| formula | system | functional | bilayer binding energy [J/m^2] |
|---|---|---|---|
| MoSe2 | freestanding sheet, bilayer, one layer rotated by 180°, Se directly above Se | rev-vdW-DF2 | 0.235 |
| InTe | freestanding sheet, bilayer, one layer rotated by 180°, Te directly above Te | PET-OMat-S+D3(BJ) (machine-learned potential) | 0.168 |
| Sb2SeTe2 | freestanding sheet, bilayer, parallel stacking, Se over Sb | PET-OMat-S+D3(BJ) (machine-learned potential) | 0.359 |